First-principles data

At the B2GP-PLYP-D3(BJ)//ωB97X-D3(BJ) level, gaseous SeI3 (name: selenium triiodide) (remark: not checked against measurements; an electronic state is unsure; probably a little low, as the bonds to iodine come out too short) shows a negative-ion vertical detachment energy of 4.37 eV.
According to ωB97M-V//ωB97X-D3(BJ), gaseous RhCp(PMe3) (name: (cyclopentadienyl)(trimethylphosphine)rhodium) (remark: not checked against measurements) has a negative-ion vertical detachment energy of 0.98 eV.
At the CCSD(T)//ωB97X-D3(BJ) level, gaseous TaMe4 (name: tetramethyltantalum) (remark: not checked against measurements) shows a negative-ion vertical detachment energy of 0.48 eV.
According to ωB97M-V//ωB97X-D3(BJ), gaseous HfCl(OH) (name: chloro(hydroxo)hafnium) (remark: not checked against measurements) has a negative-ion vertical detachment energy of 0.82 eV.
According to ωB97M-V//ωB97X-D3(BJ), gaseous MnO3Cl (name: chlorotrioxomanganese) (remark: not checked against measurements; spin-contaminated) has a negative-ion vertical detachment energy of 4.35 eV.
According to PBE0-D3(BJ)//ωB97X-D3(BJ), gaseous PtMe2(cod) (name: (1,5-cyclooctadiene)dimethylplatinum) (remark: not checked against measurements; more diffuse functions might bind the anion more; the ion is at best metastable) has a negative-ion vertical detachment energy of 0.16 eV.
According to r2SCAN-D4//ωB97X-D3(BJ), gaseous PtOCl2 (name: dichlorooxoplatinum) (remark: not checked against measurements) has a negative-ion vertical detachment energy of 3.67 eV.
According to B2GP-PLYP-D3(BJ)//ωB97X-D3(BJ), gaseous HfMe(NMe2) (name: (dimethylamido)(methyl)hafnium) (remark: not checked against measurements; more diffuse functions might bind the anion more) has a negative-ion vertical detachment energy of 0.20 eV.
According to r2SCAN-D4//ωB97X-D3(BJ), gaseous Mn(MeCp)(CO)3 (name: tricarbonyl(methylcyclopentadienyl)manganese) (remark: not checked against measurements; the double hybrid and the other functionals disagree; a structure keeps a stray imaginary mode; the ion is at best metastable) has a negative-ion vertical detachment energy of 1.18 eV.
According to ωB97M-V//ωB97X-D3(BJ), gaseous CuH2 (name: copper dihydride) (remark: not checked against measurements) has a negative-ion vertical detachment energy of 2.70 eV.
At the r2SCAN-D4//ωB97X-D3(BJ) level, gaseous C2H3Cl (name: chloroethylene) (remark: not checked against measurements; not a one-electron transition, so may not be a spectrum's first strong band; the ion is at best metastable) shows a negative-ion vertical detachment energy (ion made up of loosely held fragments) of 3.53 eV.
According to B2GP-PLYP-D3(BJ)//ωB97X-D3(BJ), gaseous GeMe3(NCO) (name: (isocyanato)trimethylgermane) (remark: not checked against measurements; the ion is at best metastable) has a negative-ion vertical detachment energy of 0.91 eV.
At the PBE0-D3(BJ)//ωB97X-D3(BJ) level, gaseous RhCl2Br (name: bromodichlororhodium) (remark: not checked against measurements; a ground state's spin is unsure; not a one-electron transition, so may not be a spectrum's first strong band) shows a negative-ion vertical detachment energy of 4.51 eV.
According to ωB97M-V//ωB97X-D3(BJ), gaseous IrCp(CO)(CNMe) (name: carbonyl(cyclopentadienyl)(methyl isocyanide)iridium) (remark: not checked against measurements; the ion is at best metastable) has a negative-ion vertical detachment energy of 1.08 eV.
At the B2GP-PLYP-D3(BJ)//ωB97X-D3(BJ) level, gaseous Ru(PMe3) (name: (trimethylphosphine)ruthenium) (remark: not checked against measurements) shows a negative-ion vertical detachment energy of 0.31 eV.
According to ωB97M-V//ωB97X-D3(BJ), gaseous Zr(NMe2) (name: (dimethylamido)zirconium) (remark: not checked against measurements; not a one-electron transition, so may not be a spectrum's first strong band) has a negative-ion vertical detachment energy of 0.49 eV.
According to ωB97M-V//ωB97X-D3(BJ), gaseous ZrCl(OH)3 (name: chlorotrihydroxozirconium) (remark: not checked against measurements; the ion is at best metastable) has a negative-ion vertical detachment energy of 1.47 eV.
According to PBE0-D3(BJ)//ωB97X-D3(BJ), gaseous OsCl3 (name: osmium trichloride) (remark: not checked against measurements; includes a large, rough spin-orbit shift) has a negative-ion vertical detachment energy of 3.02 eV.
At the ωB97M-V//ωB97X-D3(BJ) level, gaseous Mn(MeCp)(CO)2 (name: dicarbonyl(methylcyclopentadienyl)manganese) (remark: not checked against measurements) shows a negative-ion vertical detachment energy of 1.51 eV.
At the CCSD(T)//ωB97X-D3(BJ) level, gaseous TiO(OH) (name: hydroxooxotitanium) (remark: not checked against measurements; a ground state's spin is unsure; not a one-electron transition, so may not be a spectrum's first strong band) shows a negative-ion vertical detachment energy of 1.20 eV.
According to ωB97M-V//ωB97X-D3(BJ), gaseous ZrF4(NH3) (name: amminetetrafluorozirconium) (remark: not checked against measurements; the ion is at best metastable) has a negative-ion vertical detachment energy of 0.82 eV.
According to r2SCAN-D4//ωB97X-D3(BJ), gaseous FeBr (name: iron monobromide) (remark: not checked against measurements) has a negative-ion vertical detachment energy of 1.80 eV.
At the PBE0-D3(BJ)//ωB97X-D3(BJ) level, gaseous Ta(NtBu)H (name: (tert-butylimido)hydridotantalum) (remark: not checked against measurements; lacks the spin-orbit correction) shows a negative-ion vertical detachment energy of 1.06 eV.
According to r2SCAN-D4//ωB97X-D3(BJ), gaseous SiCl2(NMe2)2 (name: dichlorobis(dimethylamino)silane) (remark: not checked against measurements; the ion is at best metastable) has a negative-ion vertical detachment energy of 1.95 eV.